Simulation summary

## Co1 Li1 O4 Si1 in P4122
r2SCAN+U results
total magnetic moment per atom: 0.00 μB per atom